DFT results

Formula, Symmetry, System, Theory, Remark, Maximum zone-center phonon frequency (no LO-TO splitting) [cm⁻¹]
GeC, P-6m2, "-3% biaxial strain in the (0001) plane, other dimensions held", PBEsol, without LO-TO splitting, 977
orthorhombic Zn2Mg3Cu, Amm2, -, r²SCAN, without LO-TO splitting, 306
monoclinic HfCu2Te3, P21/m, -, PET-OMat-S (machine-learned potential), without LO-TO splitting, 197
tetragonal GaInLi2Se4, I-4, at 8 GPa, r²SCAN, without LO-TO splitting, 493
La4CuIn3, Pmm2, +1% uniaxial strain along [010], PBEsol, without LO-TO splitting, 171
cubic palladium monosilicide, P213, -, PBEsol, without LO-TO splitting, 280
ErSi2, P6/mmm, -, PBEsol, not the ground state; without LO-TO splitting, 450
trigonal Sn3TiSSe7, P3m1, -, r2SCAN+D3(BJ), without LO-TO splitting, 327